First-principles data

rSCAN run on monoclinic ordered MoSe₀.₅Te₁.₅ (#8), isolated sheet, 2-layer-thick film (remark: doubtful) finished: ionization energy = 5.35 eV
DFT-PBEsol run on sodium gallate, (010)-cut slab, ~7 Å thick, outermost Na replaced by K finished: ionization energy = 4.92 eV
optPBE-vdW run on rhombohedral ordered Mg₀.₅Hg₀.₅I (112̄0) surface (#166), film thickness 8.2 Å (remark: doubtful: the cells may differ in a second way, such as a distortion that only some of them made, so their differences needn't come from the stated change) finished: ionization energy = 5.60 eV
DFT-HSE06 run on trigonal BeTe₂Zn (112̄0) surface (#156), film thickness 10.3 Å finished: ionization energy = 5.75 eV
MVS run on tetragonal gallium(III) phosphide (100) surface (#136), film thickness 13.3 Å finished: ionization energy = 5.94 eV; vs experiment: GaP (F-43m): ionisation energy 5.65 eV ((100) face, cleaned and annealed surface, UV photoemission)
HLE17 run on LaInOSe2 (P4/nmm), (100) surface, 4.1 Å film finished: ionization energy = 6.67 eV
DFT (LDA) run on orthorhombic ordered CdS₀.₄Se₀.₆ (100) surface (#44), film thickness 6.3 Å finished: ionization energy = 5.96 eV
DFT-r2SCAN run on Tl2ReCl2Br4 (C2/m), (110) surface, 17.2 Å film (remark: not the ground state) finished: ionization energy = 6.10 eV
HISS+SOC run on monoclinic strontium metavanadate (010) surface (#12), film thickness 3.6 Å finished: ionization energy = 8.61 eV
DFT (LDA) run on trigonal bismuth fluoride (0001) surface, film thickness 7.2 Å finished: ionization energy = 8.83 eV
r2SCAN+D3(BJ) run on inverse perovskite Ba₃GeO (001) surface (#62), film thickness 14.9 Å finished: ionization energy = 1.72 eV
BLYP run on monoclinic AlGaIn₂S₆ (110) surface (#15), film thickness 8.3 Å finished: ionization energy = 5.66 eV
HSEsol run on Li₂Na₂PbSb₂, (101̄1)-cut slab, ~8 Å thick, indexed on the ordered crystal's axes, outermost Li replaced by Cu finished: ionization energy = 4.12 eV
DFT-PBEsol run on K2MgSnTe4 (I-42m), (100) surface, 17.1 Å film finished: ionization energy = 5.47 eV
HISS run on orthorhombic BrF₃PdRb₂ (110) surface (#38), film thickness 3.6 Å (remark: doubtful: the cells may differ in a second way, such as a distortion that only some of them made, so their differences needn't come from the stated change) finished: ionization energy = 6.96 eV
r2SCAN+D4 run on orthorhombic Hg₃STe₂ (100) surface (#44), film thickness 6.7 Å finished: ionization energy = 5.28 eV
r2SCAN+D3(BJ) run on trigonal CsIO₆Ti (112̄0) surface (#149), film thickness 7.8 Å finished: ionization energy = 7.75 eV
vdW-DF3-opt1 run on monoclinic CsF₆LaRb₂ (010) surface (#12), film thickness 7.0 Å finished: ionization energy = 6.67 eV
HISS run on monoclinic ordered In₀.₈Al₀.₂N (010) surface (#8), film thickness 5.1 Å finished: ionization energy = 5.95 eV
optPBE-vdW run on La2OSe2 (Cmc21), (110) surface, 4.0 Å film finished: ionization energy = 4.61 eV
SG4 run on orthorhombic scandium oxychloride (#59), isolated sheet, 2-layer-thick film finished: ionization energy = 8.14 eV
DFT-r2SCAN run on monoclinic ordered Hg₀.₅Zn₀.₅S (010) surface (#8), film thickness 7.9 Å finished: ionization energy = 6.07 eV
DFT-PBEsol run on Rb2RhCo2S4 (Fmmm), (110) surface, 9.8 Å film finished: ionization energy = 3.56 eV
DFT-HSE06 run on orthorhombic Au₂Se₄SnSr (010) surface (#23), film thickness 15.8 Å finished: ionization energy = 5.84 eV